DFT results

PET-MAD-S 1.6+D3(BJ) (machine-learned potential) gives 4H-SiC (space group P63mc) (-1.5% biaxial strain in the (10-10) plane) an energy relative to the unstrained cell of 7.754 meV/atom and a mean in-plane stress, positive in tension of -8.172 GPa.
PBE+D3(BJ) gives monoclinic Sb2S3 (space group C2/m) ([100] axis strained uniaxially by -1.5%) an energy relative to the unstrained cell of 0.530 meV/atom and a uniaxial stress, positive in tension of -0.486 GPa.